Simulation summary

Formula	Space group	Theory	Calculated minimum direct band gap [eV]
Ba3FeNb2O9	P-3m1, No. 164	r2SCAN+U	1.66